rev-vdW-DF2//r²SCAN+rVV10 predicts that the reaction HF(g) → HF(surface, split or whole) on AlN (0001) slab carrying 0.75 F per top Al plus 6.0 adsorbed HF per nm² (1.00 nm² surface cell) (remark: not checked against measurements; a rebuilt layer, which a real surface needn't reach; the polar slab has an unscreened field) has a cumulative average reaction energy up to this coverage, starting from zero of -1.99 eV and a ΔE_r averaged over the coverage interval starting at 4.0 nm⁻² and ending at this coverage of -1.87 eV.
ωB97X-D3(BJ) predicts that the saddle point for the gas-phase Pt(CH2CHCH2)2 + CH3SH → Pt(CH2CHCH2)(CH3S) + CH3CHCH2 protonolysis reaction (S = 0 pathway) has a breaking platinum–carbon bond distance of 2.19 Å, a Mayer bond order for the Pt-C bond being cleaved of 0.75, a breaking hydrogen–sulfur bond distance of 1.60 Å, a Mayer bond order for the H-S bond being cleaved of 0.53, a Pt-S distance (forming bond) of 2.31 Å and a Mayer bond index for the forming Pt-S bond of 0.72.